First-principles data

Within r²SCAN+rVV10, triclinic C<sub>12</sub>H<sub>12</sub>O<sub>3</sub>SeW (P-1) is found to have a formation energy of -0.18 eV per atom.